Calculated properties

* Hg₃As₂I₂ (space group No. 12), pressure: 2 GPa: LDA lowest optical phonon at the zone centre (negative if imaginary) 29.97 cm⁻¹
* BaPtWO₆ (space group No. 149): GGA-PBEsol lowest optical phonon at the zone centre (negative if imaginary) 80.53 cm⁻¹, mean electronic relative permittivity 5.172, long-wavelength refractive index (mean over directions) 2.274, birefringence (extraordinary less ordinary index) -0.557
* ordered Mg₀.₇₅Zn₀.₂₅O (space group No. 12): r²SCAN volume 9 Å³/atom
* Li2LuBiTe4 (space group P2/m): GGA-PBEsol energy of formation -0.9 eV/atom
* BeO (space group No. 136), (110)-plane biaxial strain: +3%: r²SCAN energy relative to the unstrained cell 19.09 meV/atom, mean in-plane stress, positive in tension 13.75 GPa
* TaTi₃Mo₄ (space group No. 47): GGA-PBEsol (remark: without LO-TO splitting) top optical phonon 256 cm-1
* BSi₂P (space group No. 122): GGA-PBEsol (remark: doubtful: the gap is so narrow that the bands may be inverted) mean electron mass 0.29 m_e
* CsRb₃H₄Se₄ (space group No. 1), uniaxially strained by -3% along [100], zero transverse strain: DD-RSH-CAM calculated band gap 5.2 eV
* YRuPdSi₂ (space group No. 119): PET-OMat-S (machine-learned potential) bulk modulus 143 GPa
* ordered Li₀.₅Na₀.₅Cl (space group No. 122): GGA-PBEsol elastic Debye temperature 180.6 K
* YScO₄ (space group No. 8), pressure: 3 GPa: GGA-PBEsol (remark: without LO-TO splitting) top optical phonon 915 cm-1
* ZrRuAl (space group P-62m): GGA-PBEsol lowest optical phonon at the zone centre (negative if imaginary) 120.4 cm⁻¹, resistivity from phonons at 300 K (in the basal plane) 78.51 μΩ cm, resistivity from phonons at 300 K (along c) 38.73 μΩ cm, electron-phonon coupling constant λ 0.611, electrons' mean free path at 300 K 3.106 nm
* Cs₂Y₂S₃Te (space group No. 156), biaxially strained by -4.5% in the (0001) plane, cell otherwise fixed: r²SCAN (remark: without LO-TO splitting) top optical phonon 318 cm-1
* Ag2ZnCl4 (space group I-42m): PET-OMat-S (machine-learned potential) (remark: without LO-TO splitting) top optical phonon 267 cm-1
* ordered ZrSe₁.₇₅S₀.₂₅ (space group No. 8): DD-RSH-CAM calculated band gap 1.1 eV
* ordered AlAs₀.₄P₀.₆ (space group No. 160), (0001)-plane biaxial strain: -1.5%: GFN1-xTB (tight binding) volume 21 Å³/atom
* YPd₆Sb (space group No. 123): GGA-PBEsol elastic constant C33 225.5 GPa, elastic constant C44 71.51 GPa, Poisson's ratio (Hill average) 0.353, longitudinal speed of sound in a polycrystal 4.628 km/s, transverse speed of sound in a polycrystal 2.207 km/s, elastic Debye temperature 291.9 K
* Fe2Pd (space group Cmmm): MACE-MPA-0 (machine-learned potential) (remark: without LO-TO splitting) top optical phonon 197 cm-1
* InAlTe₃ (space group No. 12): HSE06+D3(BJ) mean electron mass 0.33 m_e
* InGa₂BAs₄ (space group No. 8): HSEsol+SOC mean electron mass 0.10 m_e
* YIn2GaN4 (space group Pm): GGA-PBEsol volume 15 Å³/atom
* ZrVSe₂Te₂ (space group No. 10), with the lattice vectors of ZrHfSe₂Te₂: rVV10 density of states within about 0.2 eV of the Fermi level 0.617 states/eV per atom, spin polarisation near the Fermi level 72.97 %, largest spin moment on one atom 1.488 μB
* Bi₂STeF₂ (space group No. 156): r2SCAN+rVV10 hole mass (harmonic mean over directions) 0.677 m_e
* TaAs (space group No. 109), +1% [001] uniaxial strain: GGA-PBEsol energy relative to the unstrained cell 0.943 meV/atom, uniaxial stress, positive in tension 1.666 GPa